elementary step IrF6* → IrF5* + F* on IrAl(110) (Al/Ir termination, C2H5 precoverage 3.9 nm⁻²), surface cell area 1.02 nm² by harmonic transition-state theory on rev-vdW-DF2 (remark: this method missed its lab check on clean surfaces' barriers; may be too fast, as any rise to the separated fragments isn't counted) -> log10 of the forward rate coefficient in s⁻¹ at 200 °C 12.4, log10 of the forward rate coefficient in s⁻¹ at 300 °C 12.4, log10 of the forward rate coefficient in s⁻¹ at 400 °C 12.5, base-10 logarithm of the reaction probability per incident gas molecule at 300 °C, if not blocked by the layer 0.0
the third transition state in the aqueous cleavage of the Si-O bond of Si(OSiH3)(OH)2-OSiH3 (a cluster model of SiO2) by H3PO4, 1 further explicit water, etchant at 1 mol/L, associative path; at this point: Si-O breaks by B3LYP-D4/C-PCM -> r(Si–O_leaving) 2.250 Å, magnitude of the unstable-mode frequency 87 cm^-1
the aqueous oxidation of the Si-C bond of Si(OH)2F-CH3 (a cluster model of a low-k organosilicate) by HO2⁻, 3 further explicit waters, etchant at 1 mol/L, multistep oxidation by ωB97M-V/C-PCM//B3LYP-D4 (remark: this method missed its lab check; the change with temperature is unreliable; probably too high, as this functional overestimates saddles with a long O-O bond) -> log10 of the per-bond transition state theory rate in s⁻¹ at 80 °C in 1 M etchant -6.9
an O vacancy with added F near the interface of amorphous La2O3 on amorphous SiO2, 2.4 Å into the amorphous La2O3 from interface 1 by HISS (remark: one site in one model; the glass itself may hold the carrier; includes a wider rearrangement of the stack; the same calculation in HSE06 missed its lab check) -> (0/-1) charge transition level above the a-La2O3 VBM 4.78 eV
amorphous In-Ga oxide (In:Ga = 1:2), mean spectrum of 8 random O atoms, defect-free, quenched sample 2, 1 eV broadening, energy scale calibrated to ZnO's measured peak by LAK with a full core hole on r2SCAN geometries (remark: such values missed their lab check; a learned potential made the glass) -> photon energy at which the O K-edge absorption cross section first reaches 0.25 Mb 531.93 eV, absorption-weighted mean photon energy ⟨E⟩ at the O K edge from 528 to 548 eV 538.75 eV, position of the only O K-edge absorption peak 534.7 eV
alpha-quartz SiO2, gallium-hydrogen pair (Ga_Si–H_i), most stable configuration of each charge state by DFT-HSE06 (remark: the pair may not be bound; not checked against measurements) -> lowest principal value of the defect elastic dipole, q = -2, Fermi energy at the valence-band maximum (expansion positive) 1.6 eV, middle of the three eigenvalues of the elastic dipole P, charge state q = -2, Fermi level pinned at the VBM, P > 0 for expansion 4.3 eV, largest principal value of the elastic dipole tensor in charge state -2 with the Fermi level at the VBM (positive for lattice expansion) 7.1 eV
beta-Ga2O3 (C2/m), Li on Ga's site next to Zr on Ga's site, in its lowest form at each charge by DFT-r2SCAN (remark: not checked against measurements) -> relaxation volume in charge state -1 with the Fermi level at the valence band maximum 10.9 Å³, defect relaxation volume in charge state -1 at EF = E_CBM 3.7 Å³, formation energy shift per percent of tensile biaxial (001) strain, q = -1, at EF = EV -151 meV/%, ∂E_form/∂ε for [100] uniaxial loading with free lateral relaxation, tensile strain positive, charge -1, Fermi energy at the VBM -44 meV/%
RhSi (#62), carbon at an interstitial site (C_i), most stable interstitial site, C with 3 Si + 2 Rh neighbours, Si host atoms relaxed away from ideal sites, relative to diamond by DFT-r2SCAN (remark: not checked against measurements) -> solution energy E_sol excluding zero-point energy 3.22 eV